First-principles data

- Al4Sb3As (P-43m), F on Sb's site, an ordered alloy: DD-RSH-CAM d_min(F–Al), q = +2 1.85 angstrom, displacement of F from the lattice site in charge state +2 1.19 angstrom, d_min(F–Al), q = 0 1.87 angstrom, displacement of F from the lattice site in charge state 0 1.40 angstrom, d_min(F–Al), q = -2 1.74 angstrom, displacement of F from the lattice site in charge state -2 1.31 angstrom